Computed values

In4Al2N3As3 [P3m1] by PBEsol → lattice constant a 3.767 Å, lattice constant c 18.96 Å, density 5.560 g/cm³, mean distance to the nearest neighbour 2.287 Å